Calculated properties

Formula; Symmetry; Method; Shear modulus G [GPa]; Tensile modulus [GPa]; Lateral contraction ratio ν; Crystal density [g/cm³]; Bulk modulus [GPa]; Universal anisotropy; experimental value
YMg4; I4/m; r2SCAN; 16.9; 44.5; 0.32; 2.51; 40.1; 9.4; -
Pd4Zn3Al2; C2/m; r2SCAN; 52.3; 141; 0.35; 8.84; 152; 1.7; -
YMnTeO6; C2/c; r²SCAN+U; 70.2; 182; 0.30; 5.44; 147; 0.66; -
C4H20FO4P; I41/a; r²SCAN+rVV10; 7.2; 19.2; 0.33; 1.33; 18.9; 0.23; -
LiAg2Ge; Fm-3m; r2SCAN; 24.7; 66.9; 0.35; 7.62; 76.0; 6.2; -
Mo2Ni6P3; Pmmn; r2SCAN; 82.3; 221; 0.35; 8.36; 239; 0.52; Mo2Ni6P3 (orthorhombic): density = 7.63 g/cm³ (directly measured density)
La2ScAu2; P4/mbm; r2SCAN; 15.2; 42.5; 0.40; 8.82; 68.2; 1.9; -
tau-Ti3Ni20B6; -; r2SCAN; 101; 266; 0.32; 8.09; 247; 0.00; -
LaMg9Pd3; C2/m; r2SCAN; 25.1; 65.9; 0.32; 4.22; 59.1; 1.2; -
SrCa2Zn2Si2; R-3m; r²SCAN+rVV10; 28.5; 69.5; 0.22; 3.23; 38.7; 2.3; -
TaSnSb; Fddd; r2SCAN; 79.1; 194; 0.23; 10.6; 119; 0.03; -
MnCo4Ga5; P4/mmm; r2SCAN; 75.5; 194; 0.29; 8.79; 153; 1.1; -
CaCoF5; C2/m; r²SCAN+U; 29.4; 72.9; 0.24; 3.17; 37.8; 7.2; -
BaAgAuGeS4; C2; r²SCAN+rVV10; 15.4; 41.1; 0.34; 5.56; 38.2; 1.2; -
Ti2Ir9Zn; P4/mmm; r2SCAN; 141; 368; 0.30; 18.4; 307; 0.95; -
Lu6IrO12; R-3; r2SCAN; 74.1; 193; 0.30; 9.85; 164; 0.25; -
Ag5BiF8; I-4m2; r2SCAN; 9.1; 26.3; 0.45; 7.21; 79.5; 1.9; -
Ba12Zn6In; Im-3; r2SCAN; 7.7; 19.6; 0.27; 4.41; 14.2; 0.01; -
MgPTe3; R-3; r²SCAN+rVV10; 16.4; 40.3; 0.23; 4.85; 21.2; 1.9; -
Y5Rh4In; P4/mmm; r2SCAN; 33.1; 89.2; 0.35; 7.57; 96.3; 0.31; -
SrLa2Mn2O7; I4/mmm; r²SCAN+U; 75.1; 194; 0.29; 6.24; 158; 0.13; -
Mg(NO3)2; Pa-3; r2SCAN; 13.2; 35.8; 0.36; 2.29; 42.5; 1.9; density = 2.3 g/cm³ (cubic, approximate)
Cs3Fe2Cl9; P-3m1; r²SCAN+U+rVV10; 12.9; 32.2; 0.25; 3.58; 21.3; 0.44; -
Cu2AuAlSe4; I-42m; r2SCAN; 10.4; 29.8; 0.43; 6.24; 71.5; 8.6; -